Simulation summary

According to PBEsol+D3(BJ), HgZnS2(11-20) (P3m1) (7.9-Å-thick slab) (remark: doubtful: it includes the strain energy of another functional's geometry) has a surface energy of 0.50 J m-2.
At the PET-OMat-S (machine-learned potential) level, PtCu2(001) (I4/mmm) (4.9-Å-thick slab) shows a surface energy of 1.63 J m-2.
At the LDA level, CdHgZnS3(010) (Imm2) (7.9-Å-thick slab) shows a surface energy of 0.48 J m-2.
According to LDA, Ru5Si3(100) (Pbam) (5.2-Å-thick slab) has a surface energy of 2.88 J m-2.